Computed values

baddeleyite (ZrO₂), cobalt interstitial by r2SCAN with HSE06 band edges (remark: a lower state may be missing; the carriers may be the host's own; a charge may not be stable) -> maximum stable charge state, q_max 4 e
H solute at the (101̄2)[12̄10] symmetrical tilt grain boundary in hcp Ru, one solute atom per 0.69 nm² by RPBE (remark: only its sign in r2SCAN was checked against measurements) -> ΔW_sep per solute atom (Rice-Wang), solute at the most stable site of either fracture surface, negative for embrittlement -0.77 eV